Computed values

Calculations on BaCa2MgZn4 (space group #166) with r²SCAN yield a bulk resistivity times mean free path along the axis where the product is largest of 25.1 ×10⁻¹⁶ Ω m².
Calculations on CaIr2Zn2B (space group #123) with r²SCAN yield an average Bader volume of Ca of 13.6 Å^3, an average Bader volume of Ir of 20.4 Å^3, an average Bader volume of Zn of 16.3 Å^3 and an average Bader volume of B of 8.2 Å^3.
Calculations on Sc4IrBi2 (space group #140) with HSE yield a calculated band gap E_g of 0.0 eV.
Calculations on KFeAs2O7 (space group #2) with r2SCAN+U yield a minimum arsenic–oxygen bond distance d_min of 1.66 Å, a minimum iron–oxygen bond distance d_min of 1.95 Å and a minimum potassium–oxygen bond distance d_min of 2.72 Å.
With r²SCAN, we obtain for Na6CdO4 (space group P42/nmc) a volume of 14 A^3/atom.
With r2SCAN+rVV10, we obtain for Cs3GaSe3 (space group #14) a volume of 37 A^3/atom.
With r²SCAN, we obtain for Ti4Cu3Ga2 (space group #12) a NN Cu–Cu separation of 2.46 Å, a minimum copper–gallium bond distance d_min of 2.60 Å and a minimum titanium–copper bond distance d_min of 2.60 Å.
With r²SCAN, we obtain for NaGaS3 (space group P21) a formation energy from the elements of -0.8 eV atom⁻¹.
With r²SCAN, we obtain for Fe2SbTe3 (space group #6) an average net Bader charge per Fe atom of 0.23 e, an average net Bader charge per Sb atom of 0.12 e and an average net Bader charge per Te atom of -0.19 e.
With r2SCAN+rVV10, we obtain for Na4Sc3VTe8 (space group #166) a site-projected magnetic moment of V of 2.10 μB.
With r2SCAN+rVV10, we obtain for scandium(III) selenide (Sc2Se3) (space group #164) a conduction-band density-of-states effective mass of 2.0 m_e, a N_c at room temperature of 7e+19 cm⁻³, an energy separation between the two lowest conduction bands of 0.91 eV, an effective hole mass of 0.76 m_e, a density-of-states mass m_d* for holes of 2.4 m_e and a valence-band effective DOS at room temperature of 9.6e+19 cm⁻³.
With r²SCAN, we obtain for HfTiCoIr (space group #216) a partial DOS of Hf 5d states at E_F per eV and Hf atom of 0.44, a partial DOS of Ti 3d states at E_F per eV and Ti atom of 1.07, a partial DOS of Co 3d states at E_F per eV and Co atom of 0.18 and a partial DOS of Ir 5d states at E_F per eV and Ir atom of 0.24.